DFT results

(Li, Al)-codoped w-ZnO with Li on 8.33% and Al on 8.33% of cation sites, no applied stress, one SQS realization with cell contents Zn40Li4Al4O48 | LDA (remark: not checked against measurements) | static relative permittivity εr normal to c at constant strain: 9.04 | κ33 (static, fixed strain): 10.05
wurtzite ZnO, stress-free | GGA-PBEsol | static relative permittivity εr normal to c at constant strain: 10.02 | κ33 (static, fixed strain): 10.86
Lu-doped wurtzite AlN with Lu on 8.33% of cation sites, (0001) film, εxx = εyy = +1%, single SQS cell (Al44Lu4N48) | r²SCAN (remark: not checked against measurements) | static relative permittivity εr normal to c at constant strain: 8.38 | κ33 (static, fixed strain): 10.23
wurtzite GaN with Zn on 16.7% of the cation sites and Nb on 8.33% of the cation sites, stress-free, one quasi-random Ga36Zn8Nb4N48 cell | GGA-PBEsol (remark: not checked against measurements) | static relative permittivity εr normal to c at constant strain: 11.64 | κ33 (static, fixed strain): 13.19
wurtzite Al0.75Sc0.25N with B on 8.33% of the cation sites, (0001) film at +1% biaxial strain, one quasi-random Al32Sc12B4N48 cell | r²SCAN (remark: not checked against measurements) | static relative permittivity εr normal to c at constant strain: 9.81 | κ33 (static, fixed strain): 12.71
(Ca, Hf)-codoped w-GaN with Ca on 8.33% and Hf on 8.33% of cation sites, no applied stress, one SQS realization with cell contents Ga40Ca4Hf4N48 | HSE (remark: not checked against measurements) | static relative permittivity εr normal to c at constant strain: 9.98 | κ33 (static, fixed strain): 11.97
O-substituted wurtzite Al0.75Sc0.25N (anion-site fraction 6.25%) with compensating cation vacancies (cation-site fraction 2.08%), (0001) film, εxx = εyy = +3%, single SQS cell (Al35Sc12N45O3) | r²SCAN (remark: not checked against measurements) | static relative permittivity εr normal to c at constant strain: 9.43 | κ33 (static, fixed strain): 13.04
wurtzite AlN with Gd on 8.33% of the cation sites, stress-free, one quasi-random Al44Gd4N48 cell | LDA | static relative permittivity εr normal to c at constant strain: 8.90 | κ33 (static, fixed strain): 10.73
wurtzite Zn0.67Mg0.33O with In on 8.33% of the cation sites and compensating vacancies on 4.17% of the cation sites, stress-free, one quasi-random Zn26Mg16In4O48 cell | GGA-PBEsol (remark: not checked against measurements) | static relative permittivity εr normal to c at constant strain: 8.13 | κ33 (static, fixed strain): 12.04
In-doped wurtzite AlN with In on 50% of cation sites, no applied stress, one SQS realization with cell contents Al24In24N48 | r²SCAN+rVV10 | static relative permittivity εr normal to c at constant strain: 9.82 | κ33 (static, fixed strain): 11.20
GaN (wurtzite), (0001)-oriented film, 0% biaxial strain | LDA (remark: not checked against measurements) | static relative permittivity εr normal to c at constant strain: 9.71 | κ33 (static, fixed strain): 10.70
Sc-doped wurtzite GaN with Sc on 20.8% of cation sites, no applied stress, one SQS realization with cell contents Ga38Sc10N48 | HSE (remark: not checked against measurements) | static relative permittivity εr normal to c at constant strain: 9.94 | κ33 (static, fixed strain): 11.69